Simulation summary

- MgZn7Se8 (space group F-43m, cubic), beryllium dopant on a magnesium site, ordered alloy: r²SCAN Bader charge of the Be atom (defect charge 0) 1.64 e
- cristobalite-like GeSe2 (space group I-42d, tetragonal), beryllium dopant on a germanium site: r2SCAN+rVV10 Bader charge of the Be atom (defect charge 0) 1.63 e, Bader charge of the Be atom (defect charge -2) 1.63 e